Computed values

According to RPBE, Nb₇TiN₁₂ in Pm, #6 (compare: mixture) has a bandgap computed using the RPBE functional of 0.00 eV.
At the r²SCAN+rVV10 level, InZn₁₁Te₈Se₄ in P1, #1 (spin-restricted) shows an atomic volume of 26.8 A^3/atom.